1. bulk ZnTe (F-43m) in which 1.56% of the zinc sites are occupied by gallium (impurity density 2.8×10²⁰ cm⁻³), periodic doping, neutral charge state, lattice vectors held at pristine r2SCAN+rVV10 values, SOC off: LAK on r2SCAN geometries (remark: not checked against measurements) mean energy of the minority-spin Ga s level in the conduction band (above the valence band edge) 2.20 eV, bottom of the minority-spin Ga s level in the conduction band (above the valence band edge) 1.91 eV, top of the minority-spin Ga s level in the conduction band (above the valence band edge) 2.26 eV, filling of the minority-spin Ga s level in the conduction band 0.0 %, share on Ga of the minority-spin Ga s level in the conduction band 31 %